Calculated properties

amorphous phase of In-Ga-Zn-O with 2:1:1 cation stoichiometry, In atom (bonded to 5 O; 3.87 Å from the defect) at interstitial H (charge -1; as H on metal; nearest metals Zn at 1.5 Å, Ga at 2.1 Å, In at 2.6 Å, In at 3.2 Å and Ga at 3.5 Å) | LAK on r²SCAN geometries (remark: such values missed their lab check, which had only other elements; a learned potential made the glass; usually not the lowest form at this charge) | ¹¹⁵In quadrupolar coupling constant C_Q: -173 MHz
the reaction cyclo[CH2CH2CH2CH2CH2]* → cyclo[CH2CH2CH2CH2CH]* + H* on Si-terminated IrSi(011) (axes b < a < c) | r²SCAN+rVV10//rev-vdW-DF2 (remark: not checked against measurements) | ΔrE for separately adsorbed species: -0.70 eV
amorphous Ga-Zn oxide (Ga:Zn = 1:1), O atom (bonded to 2 Ga and 1 Zn; 2.96 Å from the defect) (the higher in shift of 2 such) at an O vacancy holding one H (charge +1; as H on metal; the missing O was bonded to 1 Ga and 3 Zn; nearest metals Zn at 1.7 Å, Zn at 1.8 Å, Zn at 2.6 Å, Ga at 3.2 Å and Ga at 3.2 Å) | r2SCAN (remark: not checked against measurements; a learned potential made the glass; includes a lasting rearrangement of the glass; without the cell's charged background, about 0.2 eV higher per unit of positive charge; with the core hole its sign may differ) | initial-state ΔBE(O 1s) vs. the O mean in the defect-free film: 0.34 eV | ΔEB(O 1s, initial state) with respect to the same site in the defect-free cell: 0.19 eV
low-density a-InGaZnO₄ model with ρ = 4.75 g·cm⁻³, O atom (bonded to 2 Ga and 1 Zn; 3.22 Å from the defect) at interstitial H (charge +1; as a hydroxyl; nearest metals In at 2.6 Å, In at 2.6 Å, Zn at 3.7 Å, Zn at 3.7 Å and Zn at 3.8 Å) | LAK on r²SCAN geometries (remark: such values missed their lab check; a learned potential made the glass) | nuclear quadrupole coupling constant C_Q of ¹⁷O: -4.49 MHz
RhCl(PF₃)₂* + Al(CH₃)₂* → Al(CH₃)₂Cl* + Rh(PF₃)₂* on Rh(211) | rev-vdW-DF2 (remark: this method missed its lab check; a bond is so stretched that an adsorbate may be little more than its pieces; the barrier may be far too high, as the path may not begin at the reactant's lowest pose; only an estimate, as no saddle converged) | ETS − EIS, with the reactants adsorbed separately as the initial state: 0.88 eV
CoSi₂ (Fm-3m), randomly placed B atoms on Si sites, 12.1 per 100 lattice sites, or 18% of the Si sites | PBEsol (remark: many defects may have changed form on relaxing) | g(EF), electronic density of states per atom at the Fermi level: 0.32 states/(eV atom)
FeB-type YNi (Pnma), r2SCAN structure, axes b < c < a | LAK + Boltzmann transport with a constant relaxation time (remark: the same calculation in r2SCAN missed its lab check on Hall coefficients for a constant mean free path; a component's sign depends on the scattering that is assumed; so anisotropic that a polycrystal's value can lie far from the mean) | ordinary low-field Hall coefficient RH for B ∥ a at 295 K (negative for electrons): 2.25 ×10⁻¹⁰ m³/C | ordinary RH at 295 K (H ∥ b, low-field limit, negative if electron-like): -1.52 ×10⁻¹⁰ m³/C | low-field ordinary RH (295 K, H ∥ c): 2.91 ×10⁻¹⁰ m³/C | orientation-averaged normal Hall coefficient at 295 K (low field, negative for n-type conduction): 1.22 ×10⁻¹⁰ m³/C
reaction TaH₂Cl₂(g) + e⁻ → TaH₂Cl(g) + Cl⁻(g) | CCSD(T)//ωB97X-D3(BJ) (remark: not checked against measurements) | thermochemical threshold Eth(0 K): 1.49 eV
hydroxylated monoclinic ZrO₂(-111) with 4.5 bridging OH nm⁻², tricarbonyl(trimethylenemethane)ruthenium adsorbed on a full inhibitor layer of acetic acid (bound by AcOH + OH* → C2H3O2* + H2O; 4.5 per nm²), less one molecule per cell,, 1.33 nm² cell | ωB97M-V//r²SCAN+rVV10 (remark: not checked against measurements) | energy of molecular adsorption, with negative values meaning bound: -1.00 eV
Si, point defect Asᵢ | r²SCAN with HSE06 band edges (remark: a lower state may be missing) | q_max (stable charge states): 1 e | minimum stable charge q_min: -1 e
isolated neutral H–Xe diatomic system, lowest electronic state found | scalar-relativistic r²SCAN | HOMO energy at 0.05 Å: -2.29 eV | HOMO energy at 0.07 Å: -2.29 eV | HOMO energy at 0.1 Å: -2.29 eV | HOMO energy at 0.125 Å: -2.29 eV | HOMO energy at 0.15 Å: -2.29 eV | HOMO energy at 0.2 Å: -2.29 eV
Al vacancy on Al-terminated D023 Al3Zr(112), ideal cut, lowest-energy termination | PBEsol (remark: not checked against measurements) | E_form^eff (T = 300 °C, vs. bulk crystal at exact stoichiometry): 1.27 eV
α-cristobalite SiO2(101) with 4.9 single silanols per nm², surface O atom (bonded to H and Si, and to Zr of the adsorbate; 0.1 Å above the adsorbate-free surface's top heavy atom) beside the adsorbed product of the step O-H* + Zr(NMe2)4 → O-Zr(NMe2)3* + HNMe2, coverage 0.61 per nm² | PBEsol ΔSCF on r²SCAN+rVV10 geometries (remark: its lab check passed, but had no case like this; the product may have lower forms) | O 1s binding energy (referenced to the vacuum level of the adsorbate-free surface, calibrated to one measured line): 538.84 eV | O 1s binding energy shift relative to the substrate peak: 0.90 eV
C(0001) (graphite), one impact of a neutral 14 eV Ar atom, incident at 45° from the normal, on a line that passes 1.47 Å from C at the top and 0.92 Å from C at the top, slab at 0 K, at the moment of the greatest force on the projectile | PBEsol on r²SCAN geometries (remark: not checked against measurements; one trajectory, not a mean) | E_pot − E_pot(slab at rest, projectile at ∞): 4.31 eV
SiH₄ on hydroxylated wurtzite ZnO (10-10) with 3.0 on-top OH, 3.0 bridging OH and 3.0 co-adsorbed H₂O molecules per nm², coverage 0.75 per nm², intact | RPBE-D3//r²SCAN+rVV10 (remark: not checked against measurements) | energy of adsorption, negative when adsorption is favorable: -0.32 eV
Al(CH₃)₂Cl + SiHCl₃ → Al(SiCl₃)(CH₃)₂ + HCl (silylation, gas phase) | transition-state theory with Eckart tunneling on PBE0-D3(BJ)//ωB97X-D3(BJ) (remark: not checked against measurements) | log₁₀ of the rate coefficient in cm³ molecule⁻¹ s⁻¹ at 100 °C in the high-pressure limit: -33.4 | log₁₀ of the rate coefficient in cm³ molecule⁻¹ s⁻¹ at 200 °C in the high-pressure limit: -29.4 | log₁₀ of the rate coefficient in cm³ molecule⁻¹ s⁻¹ at 300 °C in the high-pressure limit: -26.8 | log₁₀ of the rate coefficient in cm³ molecule⁻¹ s⁻¹ at 400 °C in the high-pressure limit: -25.0